First-principles data

monoclinic ordered Cd0.5Zn0.5S0.25Te0.75 (Pm), neutral antisite Te on the S sublattice (Te_S), 32-atom supercell, elemental reference states / hybrid DFT (HSE06) (remark: doubtful: it includes the strain energy of another functional's geometry) / energy of formation: 0.6 eV
TiW3 (Fm-3m), neutral Ti vacancy, 32-atom cell, W-rich / hybrid DFT (HSE06) (remark: doubtful: it includes the strain energy of another functional's geometry) / energy of formation: 3.8 eV
cubic Ba2 Mo1 O6 Ti1 (Fm-3m), neutral Ti-site vacancy (V_Ti), 40-atom supercell, elemental reference states / PET-MAD-S 1.6 (machine-learned potential) / energy of formation: 4.9 eV
tetragonal Mo1 Nb3 (P4/mmm), neutral Mo-site vacancy (V_Mo), 32-atom supercell, Mo-rich conditions / DFT-PBEsol / energy of formation: 3.2 eV
tetragonal Cu3 Sb1 Te4 (I-42m), neutral antisite Cu on the Sb sublattice (Cu_Sb), 40-atom supercell, elemental reference states / OFR2 (remark: doubtful: it includes the strain energy of another functional's geometry) / energy of formation: 0.4 eV
rhombohedral Ca1 N2 Sn1 (R-3m), neutral antisite Ca on the Sn sublattice (Ca_Sn), 28-atom supercell, elemental reference states / PBEsol+D3(BJ) (remark: doubtful: it includes the strain energy of another functional's geometry) / energy of formation: 0.6 eV
orthorhombic ordered MgSn0.5Si0.5N2 (P2221), neutral Si-site vacancy (V_Si), 32-atom supercell, elemental reference states / r2SCAN+D3(BJ) (remark: doubtful: it includes the strain energy of another functional's geometry) / energy of formation: 11.4 eV
cubic Cu4 Ir1 Ta1 (F-43m), neutral antisite Ta on the Ir sublattice (Ta_Ir), 24-atom supercell, elemental reference states / PET-OMat-S (machine-learned potential) / energy of formation: 1.5 eV